{"compound": "CrFe2Pd8", "space_group": "C2/m", "system": "(100) surface, 13.2 Å film", "method": "HSE", "remark": "not the ground state", "electronic DOS in a window of about ±0.2 eV centered on the Fermi energy [states/eV per atom]": 0.284, "degree of spin polarisation around EF [%]": -28.73, "largest single-site spin moment (m_max) [Bohr magnetons]": 3.769}
{"compound": "rutile WO2", "space_group": "P42/mnm", "system": "(101) surface, 4.7 Å film", "method": "r²SCAN", "avg. NN distance rNN [Å]": 1.906, "z_max − z_min of the slab's atomic positions [Å]": 3.660, "shortest nearest-neighbor distance [Å]": 1.874}
{"compound": "tetragonal Ta5Ru3", "space_group": "P4/mmm, tetragonal", "system": "Nb on the Ta site (Nb_Ta) (site 3 of 3), substituted fraction x = 1/20", "method": "r²SCAN", "substitution energy [eV]": 0.1}
{"compound": "cubic Ba2LuWO6", "space_group": "Fm-3m, cubic", "method": "PET-OMat-S (machine-learned potential)", "lowest Γ-point phonon frequency excluding acoustic modes (imaginary reported as negative) [cm⁻¹]": 66.73}
{"compound": "tetragonal Mg6CrNiO8", "space_group": "P4/mmm, tetragonal", "system": "neutral vacancy on the O sublattice (V_O) (next to 1 Cr, 4 Mg and 1 Ni), 32-atom simulation cell", "method": "r²SCAN", "average outward relaxation of the first-neighbor shell around the defect [Å]": -0.053, "maximum change in position of a host atom [Å]": 0.327}
{"compound": "monoclinic Ca6SeTe5", "space_group": "C2/m, monoclinic", "method": "PET-MAD-S 1.6+D3(BJ) (machine-learned potential)", "compression modulus [GPa]": 43}
{"compound": "Sc3Se", "space_group": "Cmcm", "method": "r²SCAN", "unit-cell edge length a [Å]": 3.613, "unit cell dimension b [Å]": 11.02, "c [Å]": 8.556, "ρ_calc [g/cm^3]": 4.168, "avg. NN distance rNN [Å]": 2.771, "shortest nearest-neighbor distance [Å]": 2.757}
{"compound": "LiSbO2", "space_group": "P21/m", "method": "vdW-DF2", "formation energy [eV/atom]": -1.7}